Calculated properties

Compound  Case  Functional  Remark  Strongest-binding-site segregation energy, relative to the most stable site in bulk Cu (negative if bound) [eV]
O at the Σ3 (111)[1-10] symmetric tilt grain boundary (coherent twin) in fcc Cu  1.51 solute atoms per nm²  RPBE  the same calculation in r2SCAN missed its lab check  -0.08